In the lab, ZnO (wurtzite, P63mc) shows an electron affinity of 4.35 eV. Calculations on the (001) surface of rock-salt ZnO (Fm-3m) (10.7 Å film) with HSEsol yield a conduction band minimum below the vacuum level of 3.84 eV.

With DFT-PBEsol, we obtain for a Bi dopant on a Sn site in Ca2SnO4 (calcium orthostannate) (Pbam, #55) (1 in 4) (remark: doubtful) a total spin moment ms of the cell of 0.458 μB and a max. atomic spin moment ms of 0.071 μB.

With DFT-r2SCAN, we obtain for RuAg (P-6m2, #187) a theoretical band-gap energy of 0.00 eV.

With DFT-r2SCAN, we obtain for the (010) surface of TiNbGe2 (Cmmm) (9.4 Å film) an electron work function of 3.74 eV.

With MS2, we obtain for the (001) face of Ga2PAs (C2/m, #12) (13.4 Å film) (remark: doubtful: it includes the strain energy of another functional's geometry) a surface energy of 1.01 J/m².

Calculations on a two-dimensional crystal of CdCl2-type cobalt(II) chloride (3 layers) with LDA+U yield a conduction band minimum below the vacuum level of 5.36 eV.

With PBE+D3(BJ), we obtain for a neutral S-site vacancy (next to 3 Mo) in MoZrS4 (P-6m2, #187) (54-atom cell) an average DOS within approximately ±0.4 eV of the Fermi level of 0.241 states/eV per atom.

With DFT (LDA), we obtain for a neutral Se-site vacancy (site 2 of 5) in Zn3CdMgSe5 (Imm2, #44) (30-atom cell, from the pure elements) (remark: doubtful: it includes the strain energy of another functional's geometry) a formation energy E_f of 3.68 eV.

Calculations on SbTaO4 (Pc) with DFT-PBEsol yield an ε(0) of 34.4.

Calculations on a neutral V vacancy in VTa2NbC4 (Pmm2) (32-atom cell) with DFT (LDA) yield an average DOS within approximately ±0.4 eV of the Fermi level of 0.366 states/eV per atom.

Calculations on Pb substituting for Sn (site 6 of 6) in AuCu2Sn3 (Cm) (16.7% Pb) with DFT-PBE yield an average DOS within approximately ±0.4 eV of the Fermi level of 0.377 states/eV per atom.

With DFT-HSE06, we obtain for a Zn dopant on a Ga site (site 2 of 2) in Ga2YN3 (P3m1, #156) (1 in 8) a theoretical largest energy gap near the Fermi level of 1.765 eV, a theoretical HOMO-LUMO energy gap ΔEHL of 0.000 eV, a total spin moment ms of the cell of 1 μB and a max. atomic spin moment ms of 0.203 μB.